First-principles data

With r2SCAN+rVV10, we obtain for Fr2SnI4(100) surface in I4/mmm (film 9.2 angstroms in thickness) an electron affinity (EA) of 3.37 eV.

Calculations on AcZnAsO(100) surface in P4/nmm (film 8.3 angstroms in thickness) with DFT (PBEsol) yield an electron affinity (EA) of 2.71 eV.

When BeO (P63mc) is measured, the electron affinity is 1.5 eV. With DFT-LDA, we obtain for zinc blende beryllium monoxide(110) surface (film 10.8 angstroms in thickness) an electron affinity (EA) of 1.63 eV.

With r2SCAN meta-GGA, we obtain for cesium strontium chloride(100) surface in P4/mbm (film 15.5 angstroms in thickness) an electron affinity (EA) of 1.71 eV.

Calculations on SnGe4Te5(010) surface in Cm (film 8.4 angstroms in thickness) with HSE06@PBE yield an electron affinity (EA) of 3.81 eV.

With r2SCAN meta-GGA, we obtain for an isolated sheet of Ge2AlTaO6 an electron affinity (EA) of 2.98 eV.

With r2SCAN+SOC, we obtain for KTlAu2Te2(11-20) surface in P-3m1 (film 11.6 angstroms in thickness) an electron affinity (EA) of 3.61 eV.

With HISS, we obtain for the (10-11) surface of RaAs2O6 in P-31m (13.9 Å film) an electron affinity (EA) of 2.48 eV.

With r2SCAN meta-GGA, we obtain for Sr2CuFeO3S(100) surface in P4/nmm (film 7.7 angstroms in thickness) an electron affinity (EA) of 3.37 eV.

With HISS, we obtain for the (100) surface of Hg2Zn3Se5 in Imm2 (8.2 Å film) an electron affinity (EA) of 4.04 eV.

Calculations on BeZn4Se3Te2(100) surface in Imm2 (film 6.1 angstroms in thickness) with r2SCAN meta-GGA yield an electron affinity (EA) of 3.70 eV.

With DFT (PBEsol), we obtain for Pb3S2Se(010) surface in P21/m (film 8.4 angstroms in thickness) an electron affinity (EA) of 3.47 eV.

Calculations on an isolated sheet of SnGeSe2 with vdW-DF-cx yield an electron affinity (EA) of 3.53 eV.

Calculations on the (11-20) surface of Ca2SnTe3 in P-3m1 (8.9 Å film) with HISS yield an electron affinity (EA) of 2.82 eV.

Calculations on RbScS2(11-20) surface in R-3m (film 5.7 angstroms in thickness) with TASK yield an electron affinity (EA) of 1.74 eV.

With HISS, we obtain for Cd4ZnO5(11-20) surface in R3m (film 3.5 angstroms in thickness) an electron affinity (EA) of 3.48 eV.

Experimentally, SnO2 (P42/mnm) has an electron affinity of 4.9 eV. With DFT-LDA, we obtain for alpha-PbO2-type tin(IV) oxide(110) surface in Pbcn (film 7.3 angstroms in thickness) an electron affinity (EA) of 6.38 eV.

Calculations on the (010) surface of BaHOCl in Pnma (11.9 Å film) with r2SCAN+rVV10 yield an electron affinity (EA) of 0.77 eV.

With MS-B86bl, we obtain for a sheet of ZrSnS2Se2 in Pmn21 (2 layers) (remark: doubtful) an electron affinity (EA) of 5.93 eV.

Calculations on the (010) surface of Pb4SSeTe2 in Cm (11.0 Å film) with r2SCAN meta-GGA yield an electron affinity (EA) of 3.91 eV.

Calculations on Na2PtS2(010) surface in Immm (film 13.2 angstroms in thickness) with DFT-LDA yield an electron affinity (EA) of 4.43 eV.

Calculations on an O-on-Cl substitution (next to 1 Mg and 2 Mn) in a sheet of Mg2MnCl6 (1 out of 18) with HSE06 hybrid DFT (remark: doubtful) yield an electron affinity (EA) of 6.05 eV.

Calculations on Al5NAs4(010) surface in Cm (film 3.8 angstroms in thickness) with vdW-DF3-opt2 yield an electron affinity (EA) of 3.67 eV.

With HSE06 hybrid DFT, we obtain for BaPdS2(110) surface in Cmcm (film 11.3 angstroms in thickness) an electron affinity (EA) of 2.51 eV.